- Nb2Te3 (space group C2/m), (010) surface, 5.5 Å thick film: DFT (PBEsol) surface formation energy 0.9 J/m²
- Ni3Pt2Co2 (space group P-1): r2SCAN meta-GGA N(E) within ~0.4 eV of EF 0.891 states/eV per atom, degree of spin polarisation around EF -68.53 %, maximum atom-resolved spin moment 2.091 μ_B
- AuNaC2 (space group P-6m2): PET-OMAD-S (machine-learned potential) average volume per atom 22 A^3/atom
- tantalum disulfide, bismuth-on-sulfur substitution (BiS) in a sheet, 1-in-24 replacement: DFT (PBEsol) N(E) within ~0.4 eV of EF 0.420 states/eV per atom
- Pd3Pt4Sb (space group C2/m): r2SCAN meta-GGA a 5.664 Å, cell parameter along the b axis 5.664 Å, unit-cell edge length c 8.328 Å
- D022 titanium trialuminide, tungsten-on-titanium substitution (WTi), 1-in-9 replacement: rev-vdW-DF2 (remark: doubtful: it includes the strain energy of another functional's geometry) substitution energy E_sub 0.8 eV
- hawleyite (cadmium sulfide), silicon-on-cadmium substitution (SiCd), 1-in-16 replacement: r2SCAN50 (remark: doubtful) theoretical widest band gap in the vicinity of the Fermi level 2.995 eV [experiment: undoped CdS (β, zincblende, F-43m): band gap = 2.5 eV]
- Cd2B2O5 (space group P-1), Hg substituting for B (site 1 of 2), 1 in 8: DFT-LDA (remark: doubtful: it includes the strain energy of another functional's geometry) substitution energy E_sub 7.8 eV